Computed values

r2SCAN meta-GGA predicts that the fcc Cu Σ5(210)[001] symmetric tilt grain boundary with substitutional Se (GB area per Se atom 0.14 nm², pulled perpendicular to the GB at 0 K with Poisson contraction suppressed, GBs spaced 12 Å apart in a 30-site bicrystal of minimum transverse size 3.6 Å) (remark: a rearranged structure's, as it gave way in part first, so it may depend much on the loading steps) has a mean in-plane stress at the peak normal stress, tension positive of 8.8 GPa and a shear stress on the boundary plane at the peak normal stress of 0.0 GPa.